With ωB97M-V/SMD//B3LYP-D4, we obtain for the fourth intermediate in the aqueous cleavage of the Si-N bond of Si(NH2)2(OH)-N(SiH3)2 (a cluster model of silicon nitride) by H2F3⁻ (3 further explicit waters, etchant at 1 mol/L, associative path; at this point: adduct) a Wiberg index of the scissile Si–N bond to the leaving group of 0.43, an IAO charge on the central Si atom of 1.84 e and a charge of the departing N atom in the intrinsic atomic orbital basis of -1.13 e. Calculations on the first transition structure in the reaction where the H2PO4⁻ anion cleaves the Si–N bond of Si(OH)2F–NHSiH3 (a molecular model of silicon nitride) in water (3 further explicit waters, etchant at 1 mol/L, associative path; at this point: Si-O forms) with ωB97M-V/SMD//B3LYP-D4 yield a Wiberg index of the scissile Si–N bond to the leaving group of 0.78, an IAO charge on the central Si atom of 1.90 e, a charge of the departing N atom in the intrinsic atomic orbital basis of -1.20 e and a Si-O Wiberg bond order (forming bond) of 0.20. With ωB97M-V/SMD//B3LYP-D4, we obtain for the second transition state in the aqueous cleavage of the Si-N bond of SiF2-NH in the ring SiF2NH(SiH2NH)3 (a cluster model of silicon nitride) by water (3 further explicit waters, in pure water, associative path; at this point: H transfer) a Wiberg index of the scissile Si–N bond to the leaving group of 0.76, an IAO charge on the central Si atom of 1.87 e and a charge of the departing N atom in the intrinsic atomic orbital basis of -1.18 e. With ωB97M-V/SMD//B3LYP-D4, we obtain for the first intermediate in the aqueous cleavage of the Si-N bond of Si(NHSiH3)F2-NHSiH3 (a cluster model of silicon nitride) by HO2⁻ (keeping its O-O bond) (3 further explicit waters, etchant at 1 mol/L, associative path; at this point: adduct) a Wiberg index of the scissile Si–N bond to the leaving group of 0.75, an IAO charge on the central Si atom of 1.85 e, a charge of the departing N atom in the intrinsic atomic orbital basis of -1.19 e and a Si–O Wiberg index for the newly created bond of 0.60. With ωB97M-V/SMD//B3LYP-D4, we obtain for the initial intermediate of water attack, assisted by H3PO4, on the Si-N bond in Si(OH)3-NHSi(CH3)3, a cluster model for SiCN, in aqueous solution (3 further explicit waters, etchant at 1 mol/L, associative path; at this point: adduct) a Wiberg index of the scissile Si–N bond to the leaving group of 0.48, an IAO charge on the central Si atom of 1.85 e and a charge of the departing N atom in the intrinsic atomic orbital basis of -0.92 e. With ωB97M-V/SMD//B3LYP-D4, we obtain for the first transition state in the aqueous cleavage of the Si-N bond of SiF2-NH in the ring SiF2NH(SiH2NH)3 (a cluster model of silicon nitride) by acid hydrolysis with H3O⁺ (3 further explicit waters, etchant at 1 mol/L, associative path; at this point: Si-O forms) a Wiberg index of the scissile Si–N bond to the leaving group of 0.62, an IAO charge on the central Si atom of 1.99 e and a charge of the departing N atom in the intrinsic atomic orbital basis of -1.00 e. Calculations on intermediate 2 for H3O⁺-promoted hydrolysis of the Si–N bond of Si(NH2)3–NH2, a cluster model of silicon nitride, in water (1 further explicit water, etchant at 1 mol/L, associative path; at this point: adduct) with ωB97M-V/SMD//B3LYP-D4 yield a Wiberg index of the scissile Si–N bond to the leaving group of 0.44, an IAO charge on the central Si atom of 1.75 e, a charge of the departing N atom in the intrinsic atomic orbital basis of -0.77 e and a Si–O Wiberg index for the newly created bond of 0.70.